{"compound": "Sc12V8C19", "space_group": "P2/m", "method": "r2SCAN", "volume per atom [Å³ per atom]": 11.3}
{"compound": "Sr2N", "space_group": "P63mc", "measured": "Sr2N (R-3m): density 3.547 g/cm³ (X-ray)", "method": "r2SCAN+rVV10", "ρ_calc [g/cm³]": 3.57, "ΔE vs. competing phases [meV atom⁻¹]": -93, "crystal binding energy relative to isolated atoms [eV per atom]": 3.62, "electronic density of states at the Fermi level N(EF) [per eV per atom]": 0.29}
{"compound": "NaBa8Al12SbO24", "space_group": "Pm-3m", "method": "DD-r2SCANH with spin-orbit coupling", "theoretical bandgap [eV]": 2.16}
{"compound": "Ni20Ga3B6(100)", "space_group": "Fm-3m", "system": "spin-restricted", "method": "r2SCAN", "surface energy γ [J/m2]": 2.47}
{"compound": "Ag3TaTe4", "space_group": "P-43m", "method": "DD-r2SCANH with spin-orbit coupling", "theoretical bandgap [eV]": 2.13}
{"compound": "Ge5NbOF15", "space_group": "P1", "method": "derived from HSE06, and from the study of self-trapping (r2SCAN+rVV10, with the carrier's self-interaction removed), with any spin-orbit correction", "theoretical conduction band minimum relative to the small hole polaron level, with any spin-orbit correction to Eg [eV]": 1.38}
{"compound": "CdSiTe3", "space_group": "C2/m", "method": "r2SCAN+rVV10", "net magnetic moment μ [μ_B/atom]": 0.00}
{"compound": "TeSeO5", "space_group": "P-1", "method": "r2SCAN+D4", "net magnetic moment μ [μ_B/atom]": 0.00}
{"compound": "Mn3H13P7O17", "space_group": "P1", "system": "(001) surface", "method": "r2SCAN+U+rVV10", "surface energy γ [J/m2]": 0.04}
{"compound": "Ca3N4", "space_group": "P-1", "method": "r2SCAN", "ρ_calc [g/cm³]": 2.72, "ΔE vs. competing phases [meV atom⁻¹]": -1, "crystal binding energy relative to isolated atoms [eV per atom]": 4.40}
{"compound": "Ti9Ta11Ge8C16", "space_group": "R-3m", "method": "r2SCAN", "net magnetic moment μ [μ_B/atom]": 0.00}
{"compound": "MgHf6N3S6", "space_group": "Cmc21", "system": "spin-restricted", "method": "r2SCAN", "volume per atom [Å³ per atom]": 16.8}